First-principles data

With HISS, we obtain for Si on C's site in 3C-SiC in F-43m (net spin 1 μB at charge +1 and 0 μB at charge 0) (remark: such values missed their lab check) an emission width at 0 K (electron capture at charge +1) of 0.46 eV.
Calculations on indium on a lattice site next to carbon in an interstitial position in Si (spin magnetic moments of 1 and 0 μB in charge states 0 and -1, respectively) with DD-r2SCAN (remark: such values missed their lab check) yield an emission width at 0 K (electron capture at charge 0) of 0.13 eV and an emission width at 0 K (hole capture at charge -1) of 0.13 eV.
With HISS, we obtain for silver in an interstitial position in sapphire (Al2O3) (spin magnetic moments of 1 and 0 μB in charge states +2 and +1, respectively) (remark: the same atoms are lower as another defect; such values missed their lab check) an emission width at 0 K (electron capture at charge +2) of 0.82 eV and an emission width at 0 K (hole capture at charge +1) of 0.74 eV.
With HISS, we obtain for fluorine replacing oxygen next to titanium replacing hafnium in m-HfO2 (3-fold Hf-coordinated O site, mean distance 2.08 Å, total magnetic moment 0 μB for q = +1 and 1 μB for q = 0, metastable configuration for q = 0) (remark: the host also self-traps holes; such values missed their lab check) an emission width at 0 K (hole capture at charge 0) of 0.59 eV.